r²SCAN run on RuCoNi in Pmm2 finished: net spin moment = 0.9 Bohr magnetons per atom
optB86b-vdW run on orthorhombic Ir2LaGeP in Cmme, substitutional silicon on the germanium site, 1/6 substitution (remark: doubtful: it includes the strain energy of another functional's geometry) finished: energy of substitution = -0.5 eV
HSE06 run on IrRh3Cu3 in P63/m, neutral Cu vacancy, 28-atom cell finished: density of states N(E) averaged over approximately E_F ± 0.4 eV = 0.701 states/eV per atom
r²SCAN run on orthorhombic In2Ba2O5 in Ima2, substitutional zinc on the indium site (6-fold site), 1/8 substitution (remark: doubtful: the moment doesn't fit the electron count, so bands are partly filled on this k-mesh) finished: net spin magnetization integrated over the cell = 0.667 μ_B, maximum local spin moment = 0.109 μ_B